First-principles data

According to GGA-PBE, an Au_Pt center in PtZn2 (Fm-3m) (1 out of 8) has a unit-cell edge length a of 6.000 Å, a mean distance between the dopant and its 8 nearest neighbours of 2.673 Å and a relative variation of the volume per atom of 1.096 %.

At the GGA-PBEsol level, an atomically thin sheet of ordered GeS0.5Se1.5 shows a unit-cell edge length a of 3.514 Å, a b lattice parameter of 6.116 Å, an average nearest-neighbor distance ⟨d_NN⟩ of 2.485 Å, a z_max − z_min of the atomic positions of 3.052 Å and a mean separation ⟨d⟩ between germanium and its 6 closest neighbors of 2.516 Å.